Simulation summary

## reaction in which aqueous H2O2 retains its O–O bond while splitting the Ti–N bond of a TiF3-NH2 cluster mimicking an oxidized titanium nitride surface, 3 additional explicit H₂O, etchant at 1 mol L⁻¹, path starting with binding of the new group at the metal center
ωB97M-V/SMD//B3LYP-D4 results
remark: this method missed its lab check; no saddle was found, so a constrained structure stands in for it; includes the metal's uptake of water; the metal may hold too few waters
electronic energy of the first saddle point (Ti–O bond formation) measured from the separated reactants: -131.6 kJ mol⁻¹

## reaction Ni(EtCp)2(g) + 3 Al(N(CH3)2)3(g) → NiAl3(s) + 23/2 C2H2(g) + 9 HCN(g) + 20 H2(g)
r2SCAN+rVV10//rev-vdW-DF2 results
remark: this method missed its lab check, putting depositions too far uphill
ZPE-uncorrected reaction energy (electronic energies only): 53.32 eV
reaction free energy at 200 °C with each gas at 1 bar: 22.50 eV
reaction free energy at 300 °C with each gas at 1 bar: 17.29 eV
reaction free energy at 400 °C with each gas at 1 bar: 12.04 eV

## Al–Sb bond cleavage in Al(OH)2(H2O)-SbH2 (a cluster model of AlSb) by HBr in aqueous solution, explicit solvation by 3 extra waters, 1 molar etchant in preassociated form, bond from metal to entering group formed first
ωB97M-V/SMD//B3LYP-D4 results
remark: this method missed its lab check; B3LYP-D4 and ωB97M-V disagree, so the saddle may be misplaced; the metal has fewer neighbors than in many solids, so may react far more easily than its film; the metal may hold too few waters; ωB97M-V's barriers on metals are below measured ones
in vacuo electronic energy contribution to the free energy of activation at 25 °C: 34.6 kJ mol⁻¹
implicit solvation term in ΔG‡ (25 °C): -7.0 kJ mol⁻¹
vibrational zero-point term in the activation Gibbs energy at T = 25 °C: 0.9 kJ mol⁻¹
ΔH‡_thermal (25 °C, excl. ZPE): 0.7 kJ mol⁻¹
ΔG‡ − ΔH‡ at 25 °C (entropic term, −TΔS‡): 1.0 kJ mol⁻¹

## amorphous Ga-Zn oxide (Ga:Zn = 1:5), O atom (bonded to 2 Ga and 1 Zn; 3.95 Å from the defect) at interstitial H (charge -1; as H on metal; nearest metals Zn at 1.6 Å, Zn at 1.7 Å, Zn at 2.8 Å, Zn at 3.1 Å and Zn at 3.2 Å)
HSE06 on r2SCAN geometries results
remark: such values missed their lab check; a learned potential made the glass; usually not the lowest form at this charge; includes a lasting rearrangement of the glass
¹⁷O quadrupolar coupling constant C_Q: 4.59 MHz

## rock-salt TaC (Fm-3m), Ru(Ta) center
DFT (PBEsol) results
remark: not checked against measurements
principal value of the isotropic elastic dipole tensor, P (positive = expansive): -3.8 eV

## orthorhombic Pca2_1 HfO2 with La and Y on 3.12% and 3.12% of the cation sites and compensating V_O on 1.56% of the O sites, fully relaxed, one Hf30LaYO63 special quasirandom structure (SQS), single-domain, x_1 along the long axis and x_3 along P, with P referenced to fluorite
DFT (PBEsol) results
remark: not checked against measurements
e33: -1.41 C/m2
e31: -1.40 C/m2
e32: -1.51 C/m2
e15: -0.21 C/m2
e24: 0.62 C/m2

## Mo3Al (Pm-3n), W migration by the vacancy mechanism, on Mo's site, paired with a vacancy of Mo, rich limits set by the pure elements or spontaneous vacancies, ignoring other compounds
optB86b-vdW on r2SCAN geometries results
remark: the same calculation in r2SCAN missed its lab check; diffusion in real samples may be far faster
Q with thermal equilibrium vacancies (Mo-rich limit): 6.57 eV
Q with thermal equilibrium vacancies (Al-rich limit): 6.26 eV

## Ge(100)-(2×1), with one SH and one H on each dimer, and every SH on the same side of the row, etch step (*Ge)2(*GeH)Ge(SH) + HF(g) + HF(g) → (*Ge)(*GeH)GeF(SH) + *GeH + HF(g) (HF breaking the Ge-Ge back bond, with a second HF as the proton's relay), at a site where one Ge atom starts bonded to S at 2.26, Ge at 2.45, Ge at 2.46, Ge at 2.50 Å, 1.28 nm² cell
ωB97M-V//r2SCAN+rVV10 results
remark: r2SCAN+rVV10 missed its lab check on barriers
activation energy Ea, referenced to the adsorbed state: 1.71 eV
energy of the transition state relative to the isolated reactants: 0.78 eV
reverse barrier from the adsorbed products: 0.73 eV

## cubic BN, Si(B)-Mg(B), charge +1, spin 1/2, about Cs symmetry, nucleus: N with 4 B at 1.56 to 1.57 Å, 2.31 Å from the atom with the most spin, mean of 2 alike
PBEsol on HSE06 geometries results
¹⁴N isotropic hyperfine coupling constant: 3.08 MHz
axial part b of the ¹⁴N hyperfine interaction (A∥ = a_iso + 2b): 3.60 MHz
quadrupolar coupling constant CQ for nitrogen-14: 0.38 MHz
spin-up minus spin-down electron count in the atom's Voronoi cell: 0.057 electrons

## interstitially incorporated Ti in amorphous Si2N2O, charge state +1, EF at midgap, averaged over the lowest-energy site of each cell
HSE06 on r2SCAN geometries results
remark: not checked against measurements; a learned potential made the glass; the guest binds to a flaw of the glass in some cells; the glass settled further in some cells
formation energy with μ_Ti set to the energy of an isolated Ti atom: -5.24 eV

## rhombohedral BaTiO3 (R3m), Pb on Ti's site
DD-RSH-CAM results
remark: this charge state isn't settled
nearest-neighbour distance dNN of Pb (neighbour: O), charge +1: 2.11 Å
displacement of Pb from the lattice site in charge state +1: 0.14 Å
nearest-neighbour distance dNN of Pb (neighbour: O), charge 0: 2.10 Å
displacement of Pb from the lattice site in charge state 0: 0.14 Å
nearest-neighbour distance dNN of Pb (neighbour: O), charge -2: 2.31 Å
displacement of Pb from the lattice site in charge state -2: 0.11 Å

## adsorbate-free Mo(110), band of the antisymmetric stretch of H bonded to Mo and Si (mixed with the symmetric stretch of H bonded to Mo and Si; 2 modes per cell) at the reacting site after the step SiH2Cl2 → SiH2Cl* + Cl*, cell area 1.1 nm²
r2SCAN+rVV10 results
remark: not checked against measurements; the product may have lower forms
per-cell infrared absorption intensity for light polarized normal to the surface: 9.5 km/mol

## amorphous multicomponent oxide with In, Ga and Zn cations in a mole ratio of 1:3:6, O atom (neighbours Ga at 1.90 Å (which has 4 O), Zn at 1.97 Å (4 O), Zn at 2.02 Å (4 O), Zn at 2.09 Å (4 O); 1.88 Å from the defect) at an O vacancy (charge +2; the missing O was bonded to 1 Ga and 2 Zn; nearest metals Zn at 1.8 Å, Ga at 2.4 Å, Zn at 2.5 Å, Zn at 2.7 Å and Ga at 2.8 Å)
LAK on r2SCAN geometries results
remark: such values missed their lab check; a learned potential made the glass; includes a lasting rearrangement of the glass; the sign means little, as η is near 1
¹⁷O quadrupolar coupling constant C_Q: -2.61 MHz
electric field gradient asymmetry parameter: 0.90

## aqueous Si-Si bond oxidation with H2O2 as the oxidant in the Si(OH)3-Si(SiH3)2GeH3 cluster used to model SiGe, 3 extra explicit H2O, [etchant] = 1 M, multistep oxidation, not the lowest path found
ωB97M-V/C-PCM//B3LYP-D4 results
remark: this method missed its lab check; probably too high, as this functional overestimates saddles with a long O-O bond
largest free energy barrier at 25 °C measured from the reactants or any preceding minimum: 106.8 kJ mol⁻¹

## Si-I, H(i)-Ag(Si), ground-state configuration in each charge state
HSE06 hybrid DFT results
remark: the spin is unsure
P_min (q = 0), lowest principal value of the elastic dipole tensor Pij (P > 0 for expansion): 6.8 eV
intermediate principal elastic dipole component, charge 0 (sign convention: positive = expansive): 6.8 eV
P1 in the 0 charge state (elastic dipole principal values ordered P1 ≥ P2 ≥ P3, positive for dilatation of the crystal): 12.5 eV

## α-cristobalite SiO2(101) slab bearing 4.9 single silanols (≡Si-OH) per square nanometer of surface, gain peak (mostly the antisymmetric Si-O stretch of O bonded to two Si) in the infrared difference spectrum (after less before, reacting groups only, field normal to the surface, 20 cm-1 line width) of the step O-SiMe3* + SiCl4 → O-SiCl3* + SiMe3Cl (earlier: SiMe3(NMe2) binds at O-H and loses NMe2 as HNMe2), cell area 1.6 nm²
r2SCAN+rVV10 results
remark: not checked against measurements; the product may have lower forms
IR intensity gain per cell, expressed as a single line of equal peak height: 380 km/mol